Simulation summary

Calculations on a 2D slab of MnPt2Se6 with sX-LDA (remark: doubtful) yield a calculated occupied-unoccupied gap of 0.257 eV.

Calculations on Sn replacing In in LaPd6In (P4/mmm, No. 123) (1/4 substitution) with PBEsol yield a calculated occupied-unoccupied gap of 0.000 eV.

Calculations on a neutral missing S atom (site 1 of 5) in Hf4S5Se3 (P3m1, No. 156) (periodic cell with 36 atoms) with r²SCAN+D3(BJ) yield a calculated occupied-unoccupied gap of 0.000 eV.

With LDA, we obtain for As substituting for Sb in InGa3P3Sb (Pmm2) (1 in 4) a calculated occupied-unoccupied gap of 0.000 eV.